First-principles data

crystal & symmetry & method & shear modulus of elasticity [GPa] & Young's modulus E [GPa] & Poisson's ratio σ & ρ [g/cc] & inverse volume compressibility [GPa] & universal elastic anisotropy index \\
\hline
AlPdCaSi$_{2}$ & #119 & r²SCAN & 56.4 & 143 & 0.27 & 4.35 & 101 & 0.28 \\
AlSiCN & #156 & r²SCAN & 157 & 380 & 0.21 & 3.24 & 217 & 0.18 \\
Pd$_{3}$BaSi & #74 & r²SCAN & 27.0 & 74.0 & 0.37 & 7.68 & 94.3 & 1.0 \\
Ti2Rh5Ge & Pbam & r²SCAN & 108 & 282 & 0.30 & 10.2 & 237 & 0.36 \\
C$_{32}$H$_{20}$N$_{4}$ & #2 & r²SCAN+rVV10 & 4.9 & 13.2 & 0.33 & 1.36 & 10.8 & 3.4 \\
Ni3PdGa3Al & R3 & r²SCAN & 68.5 & 180 & 0.32 & 8.39 & 163 & 0.08 \\
LaY2Ag & P4/mmm & r²SCAN & 24.1 & 61.0 & 0.27 & 5.96 & 43.5 & 1.0 \\
Al$_{2}$Au$_{2}$Y & #139 & r²SCAN & 33.8 & 92.3 & 0.36 & 9.07 & 112 & 0.46 \\